Simulation summary

Task: estimate the HSE06 hybrid DFT result for tetragonal CdPbTe2 [I-42d].
Answer: calculated smallest direct band-gap energy E_g,dir 2.05 eV and bandgap calculated with spin–orbit coupling (SOC) 1.32 eV

Q: What does HSE06 hybrid DFT give for tetragonal Al2HgSb4Si [I-42m]?
A: The calculated E_gap is 1.10 eV.

Q: What does r²SCAN+U give for tetragonal NiO4Ta [I41md]?
A: The net magnetic moment μ is 0.17 Bohr magnetons per atom.

Q: What does HSE06 hybrid DFT give for Pb2SnGeTe4 [Cm]?
A: The calculated E_gap is 0.79 eV.

Q: What does perturbation theory (r²SCAN) give for tetragonal CdPSb [P41212] (temperature: 600, bands: hse06, carriers: electrons, doping: 19)?
A: The high-frequency dielectric constant used as input to AMSET is 11.3.

Task: estimate the HSE06 hybrid DFT result for orthorhombic GeNb2O6 [Pbcn].
Answer: net magnetic moment μ 0.00 Bohr magnetons per atom

Q: What does r2SCAN meta-GGA give for the (11-20) surface of Ni2Be3Si [R3m] (no spin)?
A: The surface energy is 2.05 J m⁻².

Q: What does r²SCAN+rVV10 give for tetragonal CsGaSnTe4 [P4/nbm]?
A: The calculated density is 4.68 g/cm^3, the E_compound − E_competing phases is 28 meV/atom and the crystal binding energy relative to isolated atoms is 3.04 eV/atom.